Simulation summary

HSE12 predicts that a (112̄0)-oriented surface of AgMnSe₂ (space group No. 164) (7.5 Å slab) (remark: doubtful: this k-mesh is coarse for a metal) has a work function of 5.62 eV.

LDA predicts that Mg₂SnGeN₄ (space group No. 7) (remark: doubtful: it includes the strain energy of another functional's geometry) has a formation energy of -0.75 eV per atom.

PET-OMat-S (machine-learned potential) gives MgHgZn₂S₄ (space group No. 160) a shear modulus (Hill average) of 23.77 GPa, a Young's modulus (Hill average) of 62.84 GPa, an elastic constant C11 of 91.12 GPa, an elastic constant C12 of 44.11 GPa, an elastic constant C13 of 37.42 GPa and an elastic constant C33 of 110.4 GPa.

r2SCAN+rVV10 gives a (100)-oriented surface of Ti₆CN₃ (space group No. 11) (8.0 Å slab) (remark: doubtful: it includes the strain energy of another functional's geometry) a surface energy of 2.86 J/m².

r²SCAN predicts that a substitutional Cd impurity at the Cu site (CdCu) in MgCu₂SnTe₄ (space group No. 111) (with 6.25% cadmium) has a density of states within about 0.4 eV of the Fermi level of 0.129 states/eV per atom.

As measured, CuInS2 (I-42d) has an ionisation energy of 5.05 eV. PBEsol gives a (100)-oriented surface of CuInS₂ (space group No. 62) (6.4 Å slab) an ionization potential of 5.75 eV.

PET-MAD-S 1.6 (machine-learned potential) predicts that neutral Cu in an interstitial position (Cuᵢ) in InGa₆As₇ (space group No. 146) (28-atom host supercell, chemical potentials taken from the elemental phases) has a formation energy of 1.45 eV.

HISS gives a (100)-oriented surface of KAgF₃ (space group No. 62) (12.3 Å slab) a density of states within about 0.2 eV of the Fermi level of 0.183 states/eV per atom.

LAK gives a neutral Hf vacancy in Hf4Ru7Si6 (space group Im-3m) (34-atom cell, from the pure elements) (remark: doubtful: it includes the strain energy of another functional's geometry) a formation energy of 4.43 eV.

GAM gives Mg₂Zn₃SSe₄ (space group No. 44) (remark: doubtful: it includes the strain energy of another functional's geometry) a formation energy of -0.67 eV per atom.

PBEsol gives a neutral Cu-on-Ir antisite in HfIrCu4 (space group F-43m) (24-atom cell, from the pure elements) a formation energy of 0.61 eV.

r2SCAN+rVV10 predicts that a neutral Pb-on-I antisite (PbI) (next to 1 Mn and 2 Pb) in PbMn₂I₆ (space group No. 12) (simulation box of 36 atoms) has a calculated widest gap near the Fermi level of 0.731 eV and a calculated gap between filled and empty levels of 0.731 eV.

vdW-DF-C09 gives a (100)-oriented surface of ordered Mg₀.₇₅Zn₀.₂₅O (space group No. 44) (7.0 Å slab) an electron affinity of 2.64 eV.

HSE06+D3(BJ) gives neutral O in an interstitial position (Oᵢ) in SbP (space group No. 2) (36-atom supercell, Sb-rich conditions) (remark: doubtful: it includes the strain energy of another functional's geometry) a formation energy of -1.63 eV.

r²SCAN gives S substituting for N (site 8 of 8) in Sc5In3N8 (space group P4mm) (6.25% S) a mean distance from the doped site to its 6 nearest neighbours of 2.816 Å and a change in volume per atom of 9.802 %.

r²SCAN predicts that a (110)-oriented surface of Y₂ZnIn (space group No. 123) (5.1 Å slab) has a surface energy of 1.11 J/m².

PBEsol predicts that a (110)-oriented surface of Sr₂AuBi (space group No. 225) (5.6 Å slab) (remark: doubtful: the gap is so narrow that the bands may be crossed or inverted) has a calculated smallest direct gap of 0.607 eV.

HSE06 predicts that Ga₃Al₂B₃P₈ (space group No. 16) has a calculated widest gap near the Fermi level of 1.583 eV and a calculated gap between filled and empty levels of 1.583 eV.

HISS predicts that Mg₅Zn (space group No. 155) (remark: doubtful) has a density of states within about 0.4 eV of the Fermi level of 0.273 states/eV per atom.

PBEsol+SOC predicts that UV₂O₆ (space group No. 162) has a largest spin moment on one atom of 1.285 μB and a largest orbital moment on one atom, in size of 1.377 μB.

r²SCAN gives the neutral Ge self-interstitial (Geᵢ) in CaCoNiGe₂ (space group No. 119) (simulation box of 25 atoms) a largest shift of a host atom of 1.520 Å.

PBEsol gives Hf₄C₂AsS (space group No. 187) (remark: without LO-TO splitting) a highest zone-center phonon frequency of 585 cm⁻¹.

PBEsol gives delta-YH2 (space group Fm-3m) a density of states within about 0.4 eV of the Fermi level of 0.212 states/eV per atom.

r²SCAN predicts that a (110)-oriented surface of CsPdBr₃ (space group No. 15) (6.3 Å slab) has a mean distance to the nearest neighbour of 2.692 Å, a distance between the film's outermost nuclei of 4.496 Å and a shortest distance between two atoms of 2.454 Å.